Computed values

* W (110), bare, (cyclopentadienyl)tris(dimethylamido)zirconium adsorbed on a full inhibitor layer of aniline (bound by aniline → C6H6N* + ½ H2; 2.7 per nm²), less one molecule per cell,, 1.48 nm² cell, gas at 10 Pa: transition-state theory on rev-vdW-DF2//r²SCAN+rVV10 (remark: not checked against measurements; with estimated vibrations) log10 of the equilibrium fractional coverage by the intact molecule at 250 °C, ignoring reactions -5.3
* a-HfO2 slab with 6.7 surface OH per nm², HfCl4 adsorbed on a full inhibitor layer of FC6H4NH2 (bound by FC6H4NH2 + OH* → C6H5NF* + H2O; 3.3 per nm²), 1.19 nm² cell, gas at 10 Pa: transition-state theory on optB88-vdW//r²SCAN+rVV10 (remark: not checked against measurements; it binds more strongly between the inhibitors; one patch of a glass that a learned potential made; rates may be too high at low temperature; with estimated vibrations) log10 of the equilibrium fractional coverage by the intact molecule at 250 °C, ignoring reactions -6.3
* clean (100)-oriented TiN surface, tricarbonyl(trimethylenemethane)ruthenium adsorbed on a full inhibitor layer of 1,3-dimethylimidazol-2-ylidene (bound by IMe → C5H7N2* + ½ H2; 3.4 per nm²), 1.78 nm² cell, gas at 10 Pa: transition-state theory on optB88-vdW//r²SCAN+rVV10 (remark: not checked against measurements; its electronic state is in doubt; with estimated vibrations) log10 of the equilibrium fractional coverage by the intact molecule at 250 °C, ignoring reactions -6.0
* methyl-terminated amorphous SiO2 with residual OH (2.8 Si-CH3 and 1.4 OH per nm²), a model of SiOCH, bis(acetylacetonato)dicarbonylruthenium adsorbed on a full inhibitor layer of acetic acid (bound by AcOH + OH* → C2H3O2* + H2O; 0.7 per nm²), 1.45 nm² cell, gas at 10 Pa: transition-state theory on rev-vdW-DF2//r²SCAN+rVV10 (remark: not checked against measurements; crowded by its periodic images; one patch of a glass that a learned potential made; the slab may have a lower form; with estimated vibrations) log10 of the equilibrium fractional coverage by the intact molecule at 250 °C, ignoring reactions -7.2
* Cu (111), bare, RuO4 adsorbed on a full inhibitor layer of butyltrihydroxysilane (bound by Si(nBu)(OH)3 → SiC4H11O3* + ½ H2; 5.4 per nm²), 1.48 nm² cell, gas at 10 Pa: transition-state theory on optB88-vdW//r²SCAN+rVV10 (remark: not checked against measurements; the reference layer relaxed to a lower form; with estimated vibrations) log10 of the equilibrium fractional coverage by the intact molecule at 250 °C, ignoring reactions -7.4